Computed values

Si(110):H with a single H on every topmost Si atom, surface Si atom (bonded to 3 Si, and to Mo of the adsorbate; level with the adsorbate-free surface's top heavy atom) beside the adsorbed product of the step Si-H* + MoO2Cl2 → Si-MoO2Cl* + HCl, adsorbate coverage of 0.80 per nm² | r²SCAN+rVV10 (remark: the product may have lower forms) | shortest bond length Si-Si: 2.35 Å | longest bond length Si-Si: 2.37 Å | bond length Si-Mo (to the adsorbate): 2.57 Å